{"compound": "layer of atomic N on the Mo(100) surface", "system": "θ_N = 5.0 atoms/nm²", "method": "rev-vdW-DF2", "remark": "this method missed its lab check on pure metals", "mean adsorption energy per N atom (N taken from gaseous NH3 minus 3/2 H2, negative if exothermic) [eV]": -1.75}
{"compound": "a layer of atomic N on the Si/Ti-terminated Ti5Si3(0001) surface", "system": "10.4 N atoms/nm²", "method": "r2SCAN+rVV10 on rescaled rev-vdW-DF2 geometries", "remark": "the same calculation in rev-vdW-DF2 missed its lab check on pure metals; the slab may have a lower magnetic state; metastable, as a structure with one of the layer's atoms under the surface lies lower", "mean adsorption energy per N atom (N taken from gaseous NH3 minus 3/2 H2, negative if exothermic) [eV]": -0.27}
{"compound": "layer of atomic N on the ferromagnetic Co(0001) surface", "system": "θ_N = 10.5 atoms/nm²", "method": "r2SCAN+rVV10 on rescaled rev-vdW-DF2 geometries", "remark": "the same calculation in rev-vdW-DF2 missed its lab check on pure metals", "mean adsorption energy per N atom (N taken from gaseous NH3 minus 3/2 H2, negative if exothermic) [eV]": 1.18}